Calculated properties

[PBEsol] Ba3O9Y4 in R3: ⟨ε_∞⟩ = 4.269, long-wavelength refractive index n_∞ averaged over polarisation directions = 2.066, optical anisotropy Δn (n_e − n_o) = 0.016
[r2SCAN] Al3Ca3NbO14Si2 in P321: ⟨ε_∞⟩ = 3.157, long-wavelength refractive index n_∞ averaged over polarisation directions = 1.777, optical anisotropy Δn (n_e − n_o) = 0.052
[PBEsol] BeCd5S4Se2 in Pmm2 (remark: doubtful): ⟨ε_∞⟩ = 6.646, long-wavelength refractive index n_∞ averaged over polarisation directions = 2.578
[r2SCAN] Cl5Cs2ITh in I4mm: ⟨ε_∞⟩ = 2.741, long-wavelength refractive index n_∞ averaged over polarisation directions = 1.656, optical anisotropy Δn (n_e − n_o) = 0.025
[PBEsol] Br2CaI2Rb2 in I4/mmm: ⟨ε_∞⟩ = 3.096, long-wavelength refractive index n_∞ averaged over polarisation directions = 1.760, optical anisotropy Δn (n_e − n_o) = 0.027
[GAM] CsSrCO3F in P-6m2, +1.5% biaxial strain in the (11-20) plane, other dimensions held: ⟨ε_∞⟩ = 2.470, long-wavelength refractive index n_∞ averaged over polarisation directions = 1.571
[PBEsol] MgZnCd5Te7 in Cm, at 3 GPa (remark: doubtful): ⟨ε_∞⟩ = 8.195, long-wavelength refractive index n_∞ averaged over polarisation directions = 2.863
[N12] BaHMgSb in P3m1: ⟨ε_∞⟩ = 10.04, long-wavelength refractive index n_∞ averaged over polarisation directions = 3.169, optical anisotropy Δn (n_e − n_o) = -0.282